Calculations on a vertical PtSeS/Mo0.5W0.5S2 heterostructure of monolayers with HSE06 with r²SCAN's spin-orbit shift yield a computed lower sheet's gap of 2.05 eV and a computed upper sheet's gap of 2.11 eV.

Calculations on P21/m ZrS3(001) on P-4m2 InGaAs2(100) [zincblende (110)] with r²SCAN+rVV10 with HSE06 band edges yield a valence offset (film less substrate) of -1.67 eV and a conduction offset (film less substrate) of -0.263 eV.

Calculations on P63/mmc V2GaC(0001) on Pm-3m YPd3(111) with r²SCAN+rVV10 yield a work of separation of 4.23 J/m², a shortest distance across of 2.69 Å and a contact potential of 0.749 eV.

With r²SCAN+rVV10, we obtain for Pd3Te2 (010) (Cmcm)/PbTiO3 (100) (P4mm) a shortest distance across of 2.33 Å and an interface dipole of 0.00142 eV.

With r²SCAN+rVV10, we obtain for YPt2 (110) (Fd-3m)/Er2O2Se (01-11) (P-3m1) (remark: this method failed a lab check: work of separation) a work of separation of 1.62 J/m².

Calculations on ScGe (001) (Cmcm)/AsS2 (100) (P21) with r²SCAN+rVV10 yield a shortest distance across of 2.39 Å and an interface dipole of -1.09 eV.

With r²SCAN+rVV10 with HSE06 band edges, we obtain for I4/mcm Mo5Si3(110) on Fd-3m C(110) (remark: this method failed a lab check: a barrier's change between two metals on one substrate) an electron barrier of 4.20 eV and a hole barrier of 1.10 eV.

Calculations on TaB2 (10-11) (P6/mmm)/CdSe (0001)A (P63mc) with r²SCAN+rVV10 with HSE06 band edges (remark: this method failed a lab check: a barrier's change between two metals on one substrate) yield an electron barrier of 0.129 eV and a hole barrier of 1.33 eV.